Formula  Symmetry  Method  Result
Na3Mn2O2S2  C2  DFT-r2SCAN  density 2.99 g/cm³; energy above competing phases 121 meV/atom; cohesive energy 3.87 eV/atom
tetragonal FeCeSi  No. 109  DFT-r2SCAN  density 6.17 g/cm³; energy above competing phases 131 meV/atom; cohesive energy 4.80 eV/atom; states at Fermi level 1.23 per eV per atom
Mg3Au  I-4  DFT-r2SCAN  density 5.52 g/cm³; energy above competing phases 36 meV/atom; cohesive energy 2.54 eV/atom; states at Fermi level 0.36 per eV per atom
D024 Pd3Hf  -  DFT-PBE  density 12.77 g/cm³; energy above competing phases -121 meV/atom; cohesive energy 5.25 eV/atom; states at Fermi level 0.16 per eV per atom